First-principles data

1. F-bearing a-SiO2 in a rearranged geometry after 1:2 exchange of O for F at 2.8 O sites/nm², removal of one surface atom as SiF4(g), 1.45 nm² supercell: rev-vdW-DF2//r2SCAN+rVV10 (remark: not checked against measurements; an upper bound; one patch of a glass that a learned potential made) ΔE_rem (minimum over sites found, any ligands supplied by the surface) 3.43 eV
2. initially clean cubic TaN(100) after adsorption of 20.8 Cl atoms per nm², removal of one surface atom as TaCl(g), 0.77 nm² supercell: r2SCAN+rVV10 (remark: not checked against measurements; a rebuilt layer, which a real surface needn't reach; an upper bound; r2SCAN+rVV10's magnetism here may be an artefact; the slab may be too thin; the starting surface has a lower form) ΔE_rem (minimum over sites found, any ligands supplied by the surface) 6.91 eV
3. Ru(0001) surface carrying 15.9 adsorbed sulfur atoms per nm², with no termination before adsorption, removal of one surface atom as Ru(g), 0.76 nm² supercell: rev-vdW-DF2//r2SCAN+rVV10 (remark: not checked against measurements; a rebuilt layer, which a real surface needn't reach; an upper bound) ΔE_rem (minimum over sites found, any ligands supplied by the surface) 7.47 eV
4. initially bare Si0.5Ge0.5(100), with buckled dimers (p(2×2)), after adsorbing 8.2 Br per nm², removal of one surface atom as GeBr(g), 1.23 nm² supercell: HSE06//r2SCAN+rVV10 (remark: not checked against measurements; a rebuilt layer, which a real surface needn't reach; an upper bound; its electronic state is in doubt; one random arrangement of the alloy) ΔE_rem (minimum over sites found, any ligands supplied by the surface) 3.00 eV